When AsCuGeSe (R3m) is calculated with Boltzmann equation in the hybrid HSE06, the share of the lattice thermal conductivity that is tunnelling between modes at 300 K by the Boltzmann equation in HSE06 is 0.65 % and the mean width of the phonons, as a share of their frequency, at 300 K by the Boltzmann equation in HSE06 is 1.90 %. We ran Boltzmann equation in the hybrid HSE06 on BaMgO2 (P3121) and found that its share of the lattice thermal conductivity that is tunnelling between modes at 300 K by the Boltzmann equation in HSE06 is 10.64 %, its ratio of the best direction's lattice thermal conductivity to the worst's at 300 K by the Boltzmann equation in HSE06 is 1.03, its lattice thermal conductivity in its worst direction at 300 K by the Boltzmann equation in HSE06 is 3.91 W/(m K), its mean width of the phonons, as a share of their frequency, at 300 K by the Boltzmann equation in HSE06 is 2.55 % and its mean lattice thermal conductivity in HSE06 at 300 K is 3.95 W/(m K). We ran Boltzmann equation in the hybrid HSE06 on LuMoO4 (C2/c) and found that its share of the lattice thermal conductivity that is tunnelling between modes at 300 K by the Boltzmann equation in HSE06 is 6.43 % and its mean width of the phonons, as a share of their frequency, at 300 K by the Boltzmann equation in HSE06 is 2.19 %. When O2SSc2 (P63/mmc) is calculated with Boltzmann equation in the hybrid HSE06, the share of the lattice thermal conductivity that is tunnelling between modes at 300 K by the Boltzmann equation in HSE06 is 1.93 %, the ratio of the best direction's lattice thermal conductivity to the worst's at 300 K by the Boltzmann equation in HSE06 is 1.45, the lattice thermal conductivity in HSE06 at 300 K in the worst direction is 11.29 W/(m K), the mean width of the phonons, as a share of their frequency, at 300 K by the Boltzmann equation in HSE06 is 1.09 % and the mean lattice thermal conductivity at 300 K by the Boltzmann equation in HSE06 is 14.69 W/(m K). We ran Boltzmann equation in the hybrid HSE06 on BIBO (B3BiO6) and found that its share of the lattice thermal conductivity that is tunnelling between modes at 300 K by the Boltzmann equation in HSE06 is 6.99 %, its ratio of the best direction's lattice thermal conductivity to the worst's at 300 K by the Boltzmann equation in HSE06 is 4.34, its lattice thermal conductivity in its worst direction at 300 K by the Boltzmann equation in HSE06 is 1.50 W/(m K), its mean width of the phonons, as a share of their frequency, in HSE06 at 300 K is 4.6 % and its mean lattice thermal conductivity in HSE06 at 300 K is 3.71 W/(m K). We ran Boltzmann equation in the hybrid HSE06 on Y2Sc2Ga2O (I4/mmm) and found that its share of the lattice thermal conductivity that is tunnelling between modes at 300 K by the Boltzmann equation in HSE06 is 0.85 % and its mean width of the phonons, as a share of their frequency, at 300 K by the Boltzmann equation in HSE06 is 0.84 %. We ran Boltzmann equation in the hybrid HSE06 on InTe2Y3 (Immm) and found that its share of the lattice thermal conductivity that is tunnelling between modes at 300 K by the Boltzmann equation in HSE06 is 2.01 % and its mean width of the phonons, as a share of their frequency, at 300 K by the Boltzmann equation in HSE06 is 0.77 %. We ran Boltzmann equation in the hybrid HSE06 on CsPt2Se3 (R-3m) and found that its share of the lattice thermal conductivity that is tunnelling between modes at 300 K by the Boltzmann equation in HSE06 is 5.94 %, its ratio of the best direction's lattice thermal conductivity to the worst's at 300 K by the Boltzmann equation in HSE06 is 8.62, its lattice thermal conductivity in its worst direction at 300 K by the Boltzmann equation in HSE06 is 0.32 W/(m K), its mean width of the phonons, as a share of their frequency, at 300 K by the Boltzmann equation in HSE06 is 1.22 % and its mean lattice thermal conductivity in HSE06 at 300 K is 1.94 W/(m K). When beta-GaNaO2 is calculated with Boltzmann equation in the hybrid HSE06, the share of the lattice thermal conductivity that is tunnelling between modes at 300 K by the Boltzmann equation in HSE06 is 3.98 %, the ratio of the best direction's lattice thermal conductivity to the worst's at 300 K by the Boltzmann equation in HSE06 is 1.23, the lattice thermal conductivity in its worst direction at 300 K by the Boltzmann equation in HSE06 is 8.76 W/(m K), the mean width of the phonons, as a share of their frequency, at 300 K by the Boltzmann equation in HSE06 is 1.76 % and the mean lattice thermal conductivity in HSE06 at 300 K is 9.95 W/(m K). We ran Boltzmann equation in the hybrid HSE06 on Na4O12Sn5 (P-1) and found that its share of the lattice thermal conductivity that is tunnelling between modes at 300 K by the Boltzmann equation in HSE06 is 26.20 %, its ratio of the lattice thermal conductivity in HSE06 at 300 K in the best direction to that in the worst is 1.52, its lattice thermal conductivity in HSE06 at 300 K in the worst direction is 1.26 W/(m K), its mean width of the phonons, as a share of their frequency, in HSE06 at 300 K is 3.0 % and its mean lattice thermal conductivity at 300 K by the Boltzmann equation in HSE06 is 1.57 W/(m K). We ran Boltzmann equation in the hybrid HSE06 on ZnAl10O16 (R3m) and found that its share of the lattice thermal conductivity that is tunnelling between modes at 300 K by the Boltzmann equation in HSE06 is 6.57 %, its ratio of the best direction's lattice thermal conductivity to the worst's at 300 K by the Boltzmann equation in HSE06 is 1.01, its lattice thermal conductivity in its worst direction at 300 K by the Boltzmann equation in HSE06 is 21.49 W/(m K), its mean width of the phonons, as a share of their frequency, at 300 K by the Boltzmann equation in HSE06 is 0.81 % and its mean lattice thermal conductivity in HSE06 at 300 K is 21.6 W/(m K). When BaCrF7Mg (P21/c) is calculated with Boltzmann equation in the hybrid HSE06, the share of the lattice thermal conductivity that is tunnelling between modes at 300 K by the Boltzmann equation in HSE06 is 26.00 % and the mean width of the phonons, as a share of their frequency, at 300 K by the Boltzmann equation in HSE06 is 2.80 %.